DFT results

Calculations on Ti on Zn's site with added H near the interface of amorphous HfO2 on amorphous InGaZn4O7 (2.0 Å into the amorphous InGaZn4O7 from interface 1) with r2SCAN meta-GGA (remark: one site in one model; shallow levels aren't counted) yield a stable charge state across the a-InGaZn4O7 band gap of 3 e.
Calculations on H interstitial near the amorphous Al2O3/amorphous InGaZn4O7 interface (amorphous Al2O3 layer, 3.9 Å away from interface 1, bonded to 1 oxygen when the charge is +1 and to 2 aluminum when it is -1) with TASK (remark: one site in one model; shallow levels aren't counted) yield a stable charge state across the a-InGaZn4O7 band gap of 1 e.